Calculated properties

- bare, unpassivated (110) NiAl, intact adsorbed HfCl4, adsorbed at a surface density of 1.08 × 10¹⁴ per cm²: r2SCAN on r2SCAN+rVV10 geometries electron work function (EWF) with adsorbate 4.89 eV
- cubic CPbSc3 (space group No. 221), crystal structure from r2SCAN: LAK + Boltzmann transport with a constant mean free path (remark: not checked against measurements) transverse orbital magnetoresistance Δρ/ρ at Bλ = 100 T nm (averaged over three axes) 0.33 %, transverse orbital magnetoresistance Δρ/ρ at Bλ = 1000 T nm (averaged over three axes) 14 %, ordinary (orbital) longitudinal magnetoresistance averaged over three axes at a field–mean-free-path product of 100 T nm 0.076 %, ordinary (orbital) longitudinal magnetoresistance averaged over three axes at a field–mean-free-path product of 1000 T nm 1.8 %
- non-crystalline In–Ga–Zn oxide with [In]:[Ga]:[Zn] = 2:1:1, O atom (bonded to 1 In, 1 Ga and 2 Zn at 1.85 to 2.20 Å), pristine, quenched model 3: r2SCAN with semicore states (remark: such values missed their lab check; a learned potential made the glass) oxygen-17 quadrupolar coupling C_Q 2.91 MHz
- dissociation of IrOBr4 into IrOBr3 and Br in the gas phase: CCSD(T)//ωB97X-D3(BJ) (remark: not checked against measurements; some of this molecule's thresholds have a large triples correction) bond strength (BDE, 0 K) 0.81 eV
- reaction Hf(N(CH3)2)(Cp)* → Hf(Cp)* + N(CH3)2* on Si-terminated HfSi(210) (axes b < c < a): RPBE//rev-vdW-DF2 (remark: this method puts whole depositions too far uphill) ΔE_rxn (species adsorbed separately) 0.74 eV
- monoclinic (P21/c) HfO2 with La on 6.25% of the cation sites, Al on 6.25% of the cation sites and compensating vacancies on 3.12% of the O sites, stress-free, one quasi-random Hf28La2Al2O62 cell: DFT-HSE06 (remark: not checked against measurements) average high-frequency dielectric constant ε∞ 4.16
- w-Al0.67Sc0.33N(0001) capacitor (Nb(110) electrodes, shorted, V = 0), 8 cation planes thick, ordered alloy with zigzag chains of the rarer cation, bcc Nb strained to fit the film, abrupt single-domain model, planes counted from the interface that the polarization points away from: r2SCAN+rVV10 (remark: not checked against measurements; the electrode is strained by up to 5.1%) polar cation–anion off-centring along the film normal in cation layer 7 0.50 angstrom, polar cation–anion off-centring along the film normal in cation layer 8 0.50 angstrom
- a free-standing (111) film of 5 cation layers cut from monoclinic (P21/c) Hf0.5Zr0.5O2, Hf and Zr in alternate planes, with 1 H2O taken up on each face per 49 Å² cell: r2SCAN+rVV10 (remark: not checked against measurements; sensitive to the arrangement of H) layer-averaged bond length for cation layer 1 (layer 1 at the face with the higher vacuum level) 2.120 angstrom, layer-averaged bond length for cation layer 2 (layer 1 at the face with the higher vacuum level) 2.128 angstrom, layer-averaged bond length for cation layer 3 (layer 1 at the face with the higher vacuum level) 2.132 angstrom, layer-averaged bond length for cation layer 4 (layer 1 at the face with the higher vacuum level) 2.129 angstrom, layer-averaged bond length for cation layer 5 (layer 1 at the face with the higher vacuum level) 2.118 angstrom